Computed values

PBEsol gives the band of the bend of OH bonded to Si (the higher in wavenumber of 2 such; one mode per cell) at the reacting site before the step Hf-O-H* + AlMe3 → Hf-O-AlMe2* + CH4 (earlier: HfCl4 binds at O-H and loses Cl as HCl, then H2O replaces the grafted group's Cl with OH, releasing HCl (three times)) on hydroxylated α-cristobalite SiO2(101) (single silanols, 4.9 OH/nm²) (1.6 nm² cell) (remark: such values missed their lab check in r2SCAN+rVV10) a harmonic wavenumber of 1108 cm-1.
r2SCAN+rVV10 predicts that the band of the umbrella of CH3 bonded to C (one mode per cell) at the reacting site after the step O-H* + ZnEt2 → O-ZnEt* + C2H6 on amorphous InGaZnO4 surface with 6.9 OH groups per nm² (1.2 nm² cell) (remark: such values missed their lab check in r2SCAN+rVV10; one small patch, and a learned potential made the glass; noisy force constants; the product may have lower forms) has a harmonic wavenumber of 1392 cm-1.
r2SCAN+rVV10 gives the band of the twist of SiH2 bonded to two Si (mixed with the rock of SiH3 bonded to Si; one mode per cell) at the reacting site after the step Si2H6(g) → Si2H5* + H* (at two neighbouring top atoms (bare Si and bare Si)) on Si(111) slab with H atoms on the remaining surface sites (1.2 nm² cell) (remark: the product may have lower forms) a harmonic wavenumber of 690 cm-1 and a harmonic wavenumber with D in place of H of 504 cm-1.
PBEsol predicts that the band of the Hf-O stretch of OH bonded to Hf (one mode per cell) at the reacting site before the step O-H* + SiH3(NSi2H6) → O-SiH3* + disilazane on hydroxylated monoclinic HfO2(-111), with 2.3 terminal OH and 2.3 bridging OH per nm² (1.3 nm² cell) (remark: such values missed their lab check in r2SCAN+rVV10; less sure, as it couples to atoms that were held) has a harmonic wavenumber of 513 cm-1.
rev-vdW-DF2 predicts that the band of the Si-N stretch of NH bonded to Ga and Si (mixed with the skeletal bend at Si bonded to three C and N; one mode per cell) at the reacting site after the step N-H* + SiMe3(NMe2) → N-SiMe3* + HNMe2 on GaN(10-10) slab with a single H adsorbed on every top-layer N and a single NH2 on every top-layer Ga (1.0 nm² cell) (remark: the product may have lower forms) has a harmonic wavenumber of 868 cm-1.
PBEsol gives the band of the symmetric Mo-F stretch of F bonded to Mo (mixed with the motion of the slab's own bonds; one mode per cell) at the reacting site after the step N-H* + MoF6 → N-MoF5* + HF on β-Si3N4(0001) with 6.0 NH2 and 6.0 NH per nm² (1.5 nm² cell) (remark: such values missed their lab check in r2SCAN+rVV10; other bonds also changed, which the equation doesn't show; the product may have lower forms; less sure, as it couples to atoms that were held) a harmonic wavenumber of 638 cm-1.
PBEsol predicts that the band of the antisymmetric deformation of GeH3 bonded to Ge (4 modes per cell) at the reacting site after the step Ge2H6(g) → GeH3* + GeH3* (at the two atoms of one dimer (bare Ge and bare Ge)) on otherwise H-covered Ge(001)-2×1 (2.6 nm² cell) (remark: the product may have lower forms) has a harmonic wavenumber (intensity-weighted mean) of 840 cm-1.
r2SCAN gives Hf at the Zr position adjacent to N at the O position in m-zirconia (charge +4, at a 3-fold site of O, C1 symmetry, local vibrational mode: the 2nd highest of 2, an asymmetric O-N-O stretch) (remark: its lab check passed, but had no case like this) a harmonic wavenumber of 933 cm-1 and a harmonic wavenumber (¹⁵N in place of ¹⁴N at the defect's N) of 914 cm-1.